compound	space group	system	method	remark	result
Bi1 O6 Sb1 Sr1	P312	pressurized to 20 GPa	PBE+D3	doubtful	hole effective mass mh* harmonically averaged over directions 2.487 mₑ
Al2 Ta1 Ti1	Pmmm	-	WC	-	electronic DOS in a window of about ±0.2 eV centered on the Fermi energy 0.629 states/eV per atom; ⟨vF⟩ 4.131 10⁵ m/s